First-principles data

silicon nitride (Si3N4), N primary knock-on atom (PKA), β-Si3N4, PKA on a threefold axis and bonded to 3 Si, 182-atom supercell, 0 K, recoil direction ~3° from [11-20], 22° from the direction to a bonded neighbor, impact parameter 0.2 Å with the N atom 4.8 Å ahead
functional: r²SCAN molecular dynamics
greatest distance of the primary recoil atom from its original site for an initial kinetic energy of 11.9 eV: 0.69 Å
greatest distance of the primary recoil atom from its original site for an initial kinetic energy of 17.2 eV: 0.92 Å
greatest distance of the primary recoil atom from its original site for an initial kinetic energy of 20.6 eV: 1.13 Å
greatest distance of the primary recoil atom from its original site for an initial kinetic energy of 24.8 eV: 2.56 Å
greatest distance of the primary recoil atom from its original site for an initial kinetic energy of 29.7 eV: 2.86 Å
greatest distance of the primary recoil atom from its original site for an initial kinetic energy of 32.6 eV: 2.70 Å